{"formula": "anatase TiO2 with 2 Zn for Ti and 4 Ta for Ti in 12 formula units", "case": "lowest arrangement found, stress-free, space group P-1, the ideal anatase cell's axes a ≤ b", "xc": "PBEsol", "remark": "the same calculation in r2SCAN+rVV10 missed its lab check", "soft-mode frequency along the a axis [cm⁻¹]": 228, "soft-mode frequency (E ∥ b) [cm⁻¹]": 112, "frequency of the c-polarised soft phonon [cm⁻¹]": 207, "soft-mode share of the a-axis lattice permittivity": 0.30, "ratio of the soft-mode dielectric strength to the ionic permittivity along b": 0.12, "fractional soft-mode contribution to ε_ion along c": 0.12}
{"formula": "(110)-oriented TiO₂/SiO₂ superlattice in the rutile structure", "case": "1 and 1 cation planes in turn, stress-free, space group Pmm2, the ideal rutile cell's axes a ≤ b", "xc": "r2SCAN+rVV10", "remark": "this method missed its lab check; the cell is polar, so this may be a frozen ferroelectric's response; undoped rutile TiO2 comes out much too soft", "soft-mode frequency along the a axis [cm⁻¹]": 205, "soft-mode frequency (E ∥ b) [cm⁻¹]": 205, "frequency of the c-polarised soft phonon [cm⁻¹]": 120, "soft-mode share of the a-axis lattice permittivity": 0.49, "ratio of the soft-mode dielectric strength to the ionic permittivity along b": 0.49, "fractional soft-mode contribution to ε_ion along c": 0.37}
{"formula": "Be/Ta co-substituted anatase TiO₂ with 1 Be and 2 Ta on the Ti sublattice per 16 f.u.", "case": "most stable arrangement identified, P1 cell fully relaxed at 0 GPa, ideal anatase axis convention with a ≤ b", "xc": "r2SCAN+rVV10", "remark": "this method missed its lab check; the cell is polar, so this may be a frozen ferroelectric's response", "soft-mode frequency along the a axis [cm⁻¹]": 252, "soft-mode frequency (E ∥ b) [cm⁻¹]": 258, "frequency of the c-polarised soft phonon [cm⁻¹]": 319, "soft-mode share of the a-axis lattice permittivity": 0.32, "ratio of the soft-mode dielectric strength to the ionic permittivity along b": 0.11, "fractional soft-mode contribution to ε_ion along c": 0.11}
{"formula": "Nd-doped rutile TiO₂ with 2 Nd replacing Ti and 1 O vacancy per 8 formula units", "case": "minimum-energy configuration among those examined, no residual stress, sp. gr. P1, rutile parent-cell axes (a ≤ b)", "xc": "LDA", "remark": "the same calculation in r2SCAN+rVV10 missed its lab check; the rutile cell is partly reconstructed; undoped rutile TiO2 comes out much too soft", "soft-mode frequency along the a axis [cm⁻¹]": 187, "soft-mode frequency (E ∥ b) [cm⁻¹]": 249, "frequency of the c-polarised soft phonon [cm⁻¹]": 137, "soft-mode share of the a-axis lattice permittivity": 0.12, "ratio of the soft-mode dielectric strength to the ionic permittivity along b": 0.10, "fractional soft-mode contribution to ε_ion along c": 0.17}
{"formula": "Ba-alloyed SrTiO₃ perovskite with 4 Ba on the Sr sublattice per 8 formula units", "case": "one quasi-random cell, (001) film at +1% biaxial strain, space group Ama2, pseudocubic axes a ≤ b", "xc": "r2SCAN+rVV10", "remark": "this method missed its lab check; for one orientation of the dopants; the cell is polar, so this may be a frozen ferroelectric's response; r2SCAN+rVV10 missed a lab check of how strain shifts anatase's soft mode; omits the quantum motion that keeps real SrTiO3 non-polar", "soft-mode frequency along the a axis [cm⁻¹]": 151, "soft-mode frequency (E ∥ b) [cm⁻¹]": 151, "frequency of the c-polarised soft phonon [cm⁻¹]": 88, "soft-mode share of the a-axis lattice permittivity": 0.16, "ratio of the soft-mode dielectric strength to the ionic permittivity along b": 0.16, "fractional soft-mode contribution to ε_ion along c": 0.84}
{"formula": "rutile-phase TiO₂ containing 1 La and 1 Sb in place of Ti atoms per 8 formula units", "case": "minimum-energy configuration among those examined, no residual stress, sp. gr. C2, rutile parent-cell axes (a ≤ b)", "xc": "PBEsol", "remark": "the same calculation in r2SCAN+rVV10 missed its lab check; the rutile cell is partly reconstructed; functionals give different forms of the rutile cell; the cell is polar, so this may be a frozen ferroelectric's response; undoped rutile TiO2 comes out much too soft", "soft-mode frequency along the a axis [cm⁻¹]": 229, "soft-mode frequency (E ∥ b) [cm⁻¹]": 229, "frequency of the c-polarised soft phonon [cm⁻¹]": 81, "soft-mode share of the a-axis lattice permittivity": 0.16, "ratio of the soft-mode dielectric strength to the ionic permittivity along b": 0.16, "fractional soft-mode contribution to ε_ion along c": 0.48}
{"formula": "a (100) superlattice of rutile TiO2 and GeO2", "case": "2 and 1 cation planes in turn, stress-free, space group Pnnm, the ideal rutile cell's axes", "xc": "LDA", "remark": "the same calculation in r2SCAN+rVV10 missed its lab check; undoped rutile TiO2 comes out much too soft", "soft-mode frequency along the a axis [cm⁻¹]": 247, "soft-mode frequency (E ∥ b) [cm⁻¹]": 253, "frequency of the c-polarised soft phonon [cm⁻¹]": 126, "soft-mode share of the a-axis lattice permittivity": 0.74, "ratio of the soft-mode dielectric strength to the ionic permittivity along b": 0.73, "fractional soft-mode contribution to ε_ion along c": 0.66}
{"formula": "rutile TiO₂ supercell (8 formula units) containing 2 oxygen vacancies and 2 Zn substituting for Ti", "case": "minimum-energy configuration among those examined, no residual stress, sp. gr. P1, rutile parent-cell axes (a ≤ b)", "xc": "LDA", "remark": "the same calculation in r2SCAN+rVV10 missed its lab check; the rutile cell is probably only metastable; the cell is polar, so this may be a frozen ferroelectric's response; undoped rutile TiO2 comes out much too soft", "soft-mode frequency along the a axis [cm⁻¹]": 194, "soft-mode frequency (E ∥ b) [cm⁻¹]": 272, "frequency of the c-polarised soft phonon [cm⁻¹]": 389, "soft-mode share of the a-axis lattice permittivity": 0.11, "ratio of the soft-mode dielectric strength to the ionic permittivity along b": 0.17, "fractional soft-mode contribution to ε_ion along c": 0.14}
{"formula": "perovskite-type SrTiO₃ in which lanthanum replaces 1 of the strontium atoms and aluminum replaces 1 of the titanium atoms in 4 formula units", "case": "lowest in energy of the configurations sampled, (001) film biaxially strained by 0%, P1 structure, pseudocubic setting a ≤ b", "xc": "r2SCAN+rVV10", "remark": "this method missed its lab check; for one orientation of the dopants; the cell is polar, so this may be a frozen ferroelectric's response; r2SCAN+rVV10 missed a lab check of how strain shifts anatase's soft mode; omits the quantum motion that keeps real SrTiO3 non-polar", "soft-mode frequency along the a axis [cm⁻¹]": 90, "soft-mode frequency (E ∥ b) [cm⁻¹]": 31, "frequency of the c-polarised soft phonon [cm⁻¹]": 168, "soft-mode share of the a-axis lattice permittivity": 0.23, "ratio of the soft-mode dielectric strength to the ionic permittivity along b": 0.29, "fractional soft-mode contribution to ε_ion along c": 0.44}
{"formula": "Ruddlesden-Popper Sr2TiO4 with 2 Zr for Ti in 4 formula units", "case": "lowest arrangement found, stress-free, space group P21/c, the ideal Ruddlesden-Popper cell's axes a ≤ b", "xc": "r2SCAN+rVV10", "remark": "this method missed its lab check", "soft-mode frequency along the a axis [cm⁻¹]": 137, "soft-mode frequency (E ∥ b) [cm⁻¹]": 137, "frequency of the c-polarised soft phonon [cm⁻¹]": 201, "soft-mode share of the a-axis lattice permittivity": 0.23, "ratio of the soft-mode dielectric strength to the ionic permittivity along b": 0.23, "fractional soft-mode contribution to ε_ion along c": 0.19}
{"formula": "rutile TiO2 with 2 Y for Ti and 2 F for O in 8 formula units", "case": "lowest arrangement found, stress-free, space group P1, the ideal rutile cell's axes a ≤ b", "xc": "LDA", "remark": "the same calculation in r2SCAN+rVV10 missed its lab check; the rutile cell is partly reconstructed; undoped rutile TiO2 comes out much too soft", "soft-mode frequency along the a axis [cm⁻¹]": 210, "soft-mode frequency (E ∥ b) [cm⁻¹]": 243, "frequency of the c-polarised soft phonon [cm⁻¹]": 100, "soft-mode share of the a-axis lattice permittivity": 0.09, "ratio of the soft-mode dielectric strength to the ionic permittivity along b": 0.11, "fractional soft-mode contribution to ε_ion along c": 0.20}
{"formula": "perovskite SrHfO3 with 2 Sc for Hf and 1 O vacancy in 8 formula units", "case": "lowest arrangement found, stress-free, space group Pm, pseudocubic axes a ≤ b ≤ c", "xc": "r2SCAN+rVV10", "remark": "this method missed its lab check", "soft-mode frequency along the a axis [cm⁻¹]": 161, "soft-mode frequency (E ∥ b) [cm⁻¹]": 231, "frequency of the c-polarised soft phonon [cm⁻¹]": 217, "soft-mode share of the a-axis lattice permittivity": 0.16, "ratio of the soft-mode dielectric strength to the ionic permittivity along b": 0.14, "fractional soft-mode contribution to ε_ion along c": 0.16}